Computed values

At the B3LYP-D4/C-PCM level, the fourth intermediate in the aqueous cleavage of the B-N bond of B(NH2)(OH)-NHB(NH2)2 (a cluster model of boron nitride) by water (3 further explicit waters, in pure water, associative path; at this point: adduct) shows an internuclear distance of the scissile B–N bond to the leaving group of 1.671 Å.

According to B3LYP-D4/C-PCM, the second intermediate in the aqueous cleavage of the B-N bond of B(NH2)2-NHB(NH2)2 (a cluster model of boron nitride) by HF (3 further explicit waters, etchant at 1 mol/L, associative path; at this point: adduct) has an internuclear distance of the scissile B–N bond to the leaving group of 1.584 Å, a new B–F bond length of 1.438 Å and a ∠(new bond, bond to LG) of 107 °.